hexagonal Mg4Pd2InAl in P-6m2 by DFT (r2SCAN) => interband imaginary permittivity ε″ at 3 eV 16, interband imaginary permittivity ε″ at 5 eV 3.8